Computed values

DFT (PBEsol) gives SrYZn4 (space group Immm) a bulk elastic modulus of 56 GPa.
Experiment gives TiRu (Pm-3m) a band gap of 0 eV (B2, a metal, no gap). PBEsol+DMFT gives CsCl-type TiRu a computed electronic band gap of 0.00 eV.
CHGNet 0.3.0 (machine-learned potential) predicts that FeAlO4 (space group P21/c) (remark: not the ground state) has a lowest optical-branch frequency at the BZ center (negative for an imaginary mode) of 116.1 cm⁻¹.
r2SCAN meta-GGA predicts that InGa5As6 (space group P31m) (+3% uniaxial strain along [11-20], other dimensions held) has a computed direct band gap of 0.408 eV.